Computed values

According to r2SCAN, BePRe (space group I4mm) has a calculated bandgap of 0.00 eV.